Simulation summary

[r2SCAN] Li2TeO4 (space group P4122), at 300 K: κL along a in a single 100 nm grain = 2.8 W m⁻¹ K⁻¹, b-axis lattice thermal conductivity of a single 100 nm grain = 2.8 W m⁻¹ K⁻¹, intragranular κ_lat along the c axis (grain size 100 nm) = 2.9 W m⁻¹ K⁻¹
[r2SCAN+rVV10] Tl2PdCl4 (space group P4/mmm), at 300 K: κL along a in a single 100 nm grain = 0.45 W m⁻¹ K⁻¹, b-axis lattice thermal conductivity of a single 100 nm grain = 0.45 W m⁻¹ K⁻¹, intragranular κ_lat along the c axis (grain size 100 nm) = 0.49 W m⁻¹ K⁻¹
[r2SCAN+U] InScMn2O6 (space group R3), at 600 K: κL along a in a single 100 nm grain = 3.0 W m⁻¹ K⁻¹, b-axis lattice thermal conductivity of a single 100 nm grain = 3.0 W m⁻¹ K⁻¹, intragranular κ_lat along the c axis (grain size 100 nm) = 3.0 W m⁻¹ K⁻¹
[r2SCAN+rVV10] GaNaTe2 (space group I4/mcm), at 300 K: κL along a in a single 100 nm grain = 0.50 W m⁻¹ K⁻¹, b-axis lattice thermal conductivity of a single 100 nm grain = 0.50 W m⁻¹ K⁻¹, intragranular κ_lat along the c axis (grain size 100 nm) = 1.8 W m⁻¹ K⁻¹
[r2SCAN+U] FeSr2O3 (space group Immm), at 300 K: κL along a in a single 100 nm grain = 4.3 W m⁻¹ K⁻¹, b-axis lattice thermal conductivity of a single 100 nm grain = 5.5 W m⁻¹ K⁻¹, intragranular κ_lat along the c axis (grain size 100 nm) = 4.3 W m⁻¹ K⁻¹
[r2SCAN+rVV10] CsErSiS4 (space group P212121), at 600 K: κL along a in a single 100 nm grain = 0.55 W m⁻¹ K⁻¹, b-axis lattice thermal conductivity of a single 100 nm grain = 0.74 W m⁻¹ K⁻¹, intragranular κ_lat along the c axis (grain size 100 nm) = 0.27 W m⁻¹ K⁻¹
[r2SCAN] Mg2BaSi2O7 (space group C2/c), at 600 K: κL along a in a single 100 nm grain = 1.0 W m⁻¹ K⁻¹, b-axis lattice thermal conductivity of a single 100 nm grain = 1.6 W m⁻¹ K⁻¹, intragranular κ_lat along the c axis (grain size 100 nm) = 1.3 W m⁻¹ K⁻¹
[r2SCAN] AlLaO3 (space group Imma), at 600 K: κL along a in a single 100 nm grain = 5.5 W m⁻¹ K⁻¹, b-axis lattice thermal conductivity of a single 100 nm grain = 4.9 W m⁻¹ K⁻¹, intragranular κ_lat along the c axis (grain size 100 nm) = 5.2 W m⁻¹ K⁻¹
[r2SCAN] KAgP2O6 (space group P21/c), at 300 K: κL along a in a single 100 nm grain = 0.59 W m⁻¹ K⁻¹, b-axis lattice thermal conductivity of a single 100 nm grain = 0.65 W m⁻¹ K⁻¹, intragranular κ_lat along the c axis (grain size 100 nm) = 1.0 W m⁻¹ K⁻¹
[r2SCAN+U] BaCrAsO6 (space group P312), at 600 K: κL along a in a single 100 nm grain = 2.8 W m⁻¹ K⁻¹, b-axis lattice thermal conductivity of a single 100 nm grain = 2.8 W m⁻¹ K⁻¹, intragranular κ_lat along the c axis (grain size 100 nm) = 1.2 W m⁻¹ K⁻¹
[r2SCAN+rVV10] ScPSe4 (space group C2/m), at 600 K: κL along a in a single 100 nm grain = 1.4 W m⁻¹ K⁻¹, b-axis lattice thermal conductivity of a single 100 nm grain = 0.74 W m⁻¹ K⁻¹, intragranular κ_lat along the c axis (grain size 100 nm) = 0.31 W m⁻¹ K⁻¹
[r2SCAN+rVV10] HfAg2Cs2S4 (space group C222), at 300 K: κL along a in a single 100 nm grain = 0.61 W m⁻¹ K⁻¹, b-axis lattice thermal conductivity of a single 100 nm grain = 0.35 W m⁻¹ K⁻¹, intragranular κ_lat along the c axis (grain size 100 nm) = 0.73 W m⁻¹ K⁻¹